{"compound": "Rb2Cu2PuS4", "space_group": "No. 12", "method": "r2SCAN meta-GGA", "hole mass along the b-axis [m₀]": 0.99, "m_h* (∥ a) [m₀]": 4.5}
{"compound": "Tl5CmS4", "space_group": "C2/m", "method": "r2SCAN+rVV10", "CBM effective mass [m₀]": 0.41}
{"compound": "Y3IrIn5", "space_group": "No. 189", "method": "r2SCAN meta-GGA", "incompressibility [GPa]": 78}
{"compound": "CsRb3H4", "space_group": "No. 139", "method": "r2SCAN+rVV10", "valence-band separation E_v1 − E_v2 [eV]": 0.14}
{"compound": "Ta3Au", "space_group": "No. 123", "method": "r2SCAN meta-GGA", "D(E_F) with spin-orbit interaction [per eV per atom]": 0.83}
{"compound": "Ag6MgF8", "space_group": "No. 148", "method": "r2SCAN meta-GGA", "Pugh's ratio B/G": 4.50, "longitudinal elastic wave velocity (v_l) [km s⁻¹]": 3.88, "shear sound velocity [km s⁻¹]": 1.61, "Debye-averaged speed of sound [km s⁻¹]": 1.82, "Θ_D [K]": 227, "κ_L,min [W/m-K]": 0.69}
{"compound": "LaBi5O9", "space_group": "No. 8", "method": "r2SCAN meta-GGA", "EFG V_zz (La) [×10²¹ V/m²]": 6.20, "quadrupole asymmetry parameter for lanthanum": 0.20, "La quadrupolar coupling magnitude [MHz]": 30.9, "highest La NQR frequency [MHz]": 6.59}
{"compound": "C14H11BrO2S", "space_group": "No. 4", "method": "r2SCAN+rVV10", "elastic tensor component C44 [GPa]": 7.2, "elastic tensor component C55 [GPa]": 2.4, "elastic tensor component C66 [GPa]": 6.8, "elastic tensor component C15 [GPa]": 0.1, "elastic tensor component C25 [GPa]": 0.3, "elastic tensor component C35 [GPa]": 2.0}